First-principles data

FeAlGaF9 (P3m1)
functional: DFT-PBE
density: 3.285 g/cm³
mean distance to the nearest neighbour: 1.865 Å
lattice constant a: 5.358 Å
lattice constant c: 6.578 Å
mean distance from Al to its 6 nearest neighbours: 1.828 Å
mean distance from Ga to its 6 nearest neighbours: 1.914 Å

GaAlSbAs (I212121)
functional: DFT-PBEsol
density: 4.739 g/cm³
mean distance to the nearest neighbour: 2.513 Å
lattice constant a: 5.910 Å
lattice constant b: 5.914 Å
lattice constant c: 11.77 Å
mean distance from Sb to its 4 nearest neighbours: 2.646 Å

Ti2Cu12AlNi (Fmm2)
functional: DFT-r2SCAN
density: 8.070 g/cm³
mean distance to the nearest neighbour: 2.510 Å
lattice constant a: 8.506 Å
lattice constant b: 10.25 Å
lattice constant c: 8.909 Å
mean distance from Al to its 12 nearest neighbours: 2.584 Å

ordered Sn0.125Si0.875 (Cm)
functional: DFT-PBEsol
density: 3.034 g/cm³
mean distance to the nearest neighbour: 2.377 Å
lattice constant a: 14.62 Å
lattice constant b: 3.918 Å
lattice constant c: 6.791 Å
β of the conventional cell: 117.5 °

AlIn3N2P2 (Cm)
functional: DFT-PBE
density: 5.006 g/cm³
mean distance to the nearest neighbour: 2.182 Å
lattice constant a: 12.51 Å
lattice constant b: 7.449 Å
lattice constant c: 9.071 Å
β of the conventional cell: 133.6 °

AlGa2B3N3As3 (P-62m)
functional: PBE+D3(BJ)
density: 4.117 g/cm³
mean distance to the nearest neighbour: 1.885 Å
lattice constant a: 5.685 Å
lattice constant c: 6.712 Å
mean distance from Ga to its 3 nearest neighbours: 1.915 Å
mean distance from Al to its 3 nearest neighbours: 1.854 Å

ordered Al0.375Ga0.625As (Cm)
functional: DFT-r2SCAN
density: 4.684 g/cm³
mean distance to the nearest neighbour: 2.454 Å
lattice constant a: 13.30 Å
lattice constant b: 4.014 Å
lattice constant c: 13.88 Å
β of the conventional cell: 100.1 °

CdZn3S3O (Amm2)
functional: DFT-PBEsol
density: 4.543 g/cm³
mean distance to the nearest neighbour: 2.204 Å
lattice constant a: 3.711 Å
lattice constant b: 9.313 Å
lattice constant c: 8.899 Å
mean distance from O to its 4 nearest neighbours: 2.086 Å

Au6SbAsS6 (R3)
functional: DFT-PBEsol
density: 8.908 g/cm³
mean distance to the nearest neighbour: 2.329 Å
lattice constant a: 10.53 Å
lattice constant c: 9.146 Å
mean distance from As to its 3 nearest neighbours: 2.365 Å
mean distance from Sb to its 3 nearest neighbours: 2.554 Å

Cd4Ca4AsP3Cl4 (P-6m2)
functional: DFT-PBE
density: 3.395 g/cm³
mean distance to the nearest neighbour: 2.679 Å
lattice constant a: 9.309 Å
lattice constant c: 5.993 Å
mean distance from As to its 5 nearest neighbours: 2.851 Å
mean distance from P to its 5 nearest neighbours: 2.798 Å

Sr2HfTiO6 (Fm-3m)
functional: DFT-PBEsol
density: 6.484 g/cm³
mean distance to the nearest neighbour: 2.133 Å
lattice constant a: 7.988 Å
mean distance from Ti to its 6 nearest neighbours: 1.948 Å
mean distance from Hf to its 6 nearest neighbours: 2.046 Å

InGa2N3 (Cm)
functional: DFT-PBE
density: 6.262 g/cm³
mean distance to the nearest neighbour: 2.001 Å
lattice constant a: 12.35 Å
lattice constant b: 3.326 Å
lattice constant c: 7.924 Å
β of the conventional cell: 105.0 °

TiNb3 (Fm-3m)
functional: DFT-PBE
density: 7.622 g/cm³
mean distance to the nearest neighbour: 2.848 Å
lattice constant a: 6.578 Å
mean distance from Nb to its 8 nearest neighbours: 2.848 Å
mean distance from Ti to its 8 nearest neighbours: 2.848 Å

InGaAl10N6P6 (P1)
functional: DFT-PBEsol
density: 3.300 g/cm³
mean distance to the nearest neighbour: 2.067 Å
lattice constant a: 6.637 Å
lattice constant b: 6.966 Å
lattice constant c: 9.206 Å
mean distance from Ga to its 4 nearest neighbours: 2.161 Å

Sn2Ge3Se2S3 (Cm)
functional: DFT-PBEsol
density: 5.219 g/cm³
mean distance to the nearest neighbour: 2.528 Å
lattice constant a: 19.87 Å
lattice constant b: 3.905 Å
lattice constant c: 5.825 Å
β of the conventional cell: 92.64 °

Ca2TiGeN4 (I-4)
functional: DFT-PBEsol
density: 3.884 g/cm³
mean distance to the nearest neighbour: 2.011 Å
lattice constant a: 5.378 Å
lattice constant c: 7.588 Å
mean distance from Ge to its 4 nearest neighbours: 1.874 Å
mean distance from Ti to its 4 nearest neighbours: 1.916 Å

NaLiAg2In4S8 (C2)
functional: DFT-PBEsol
density: 4.133 g/cm³
mean distance to the nearest neighbour: 2.481 Å
lattice constant a: 8.311 Å
lattice constant b: 11.17 Å
lattice constant c: 8.320 Å
β of the conventional cell: 90.03 °

Ag2In2SeS3 (C2)
functional: DFT-PBE
density: 4.937 g/cm³
mean distance to the nearest neighbour: 2.540 Å
lattice constant a: 13.06 Å
lattice constant b: 5.961 Å
lattice constant c: 6.018 Å
β of the conventional cell: 117.1 °

Na2Li (P-3m1)
functional: DFT-PBEsol
density: 0.949 g/cm³
mean distance to the nearest neighbour: 3.337 Å
lattice constant a: 5.581 Å
lattice constant c: 6.863 Å
mean distance from Li to its 8 nearest neighbours: 3.414 Å
mean distance from Na to its 8 nearest neighbours: 3.427 Å

Sc2Ge2S5 (P-3m1)
functional: rev-vdW-DF2
density: 3.531 g/cm³
mean distance to the nearest neighbour: 2.598 Å
lattice constant a: 3.762 Å
lattice constant c: 15.18 Å
mean distance from S to its 3 nearest neighbours: 2.610 Å

NaLi3C2O6 (C2/m)
functional: DFT-PBEsol
density: 2.191 g/cm³
mean distance to the nearest neighbour: 1.554 Å
lattice constant a: 9.216 Å
lattice constant b: 4.875 Å
lattice constant c: 5.577 Å
β of the conventional cell: 97.62 °

In2Sc3GaN6 (Cm)
functional: DFT-PBEsol
density: 5.093 g/cm³
mean distance to the nearest neighbour: 2.055 Å
lattice constant a: 18.12 Å
lattice constant b: 3.468 Å
lattice constant c: 5.378 Å
β of the conventional cell: 90.11 °

TaFe (Pm-3m)
functional: DFT-PBE
density: 13.67 g/cm³
mean distance to the nearest neighbour: 2.654 Å
mean distance from Ta to its 8 nearest neighbours: 2.654 Å
mean distance from Fe to its 8 nearest neighbours: 2.654 Å

In2AlGaO6 (R3)
functional: DFT-PBEsol
density: 6.440 g/cm³
mean distance to the nearest neighbour: 1.977 Å
lattice constant a: 5.236 Å
lattice constant c: 13.76 Å
mean distance from Ga to its 6 nearest neighbours: 2.035 Å
mean distance from Al to its 6 nearest neighbours: 1.949 Å